First-principles data

| Crystal | Theory | Remark | Result |
|---|---|---|---|
| gas-phase dissociative ionization e⁻ + In(NHMe) → In + NHMe⁺ (rearranged) + 2 e⁻ | PBE0-D3(BJ)//ωB97X-D3(BJ) | not checked against measurements | thermochemical threshold energy at 0 K 8.68 eV |
| gas-phase reaction ReCp(C2H4)(CO)2 → ReCp(C2H4)(CO) + CO | a collision-limit estimate on ωB97M(2)//PBE0-D3(BJ) | not checked against measurements | log10 of an upper bound on the high-pressure rate constant in s⁻¹ (200 °C) -9.1; log10 of an upper bound on the high-pressure rate constant in s⁻¹ (300 °C) -4.3; log10 of an upper bound on the high-pressure rate constant in s⁻¹ (400 °C) -1.0 |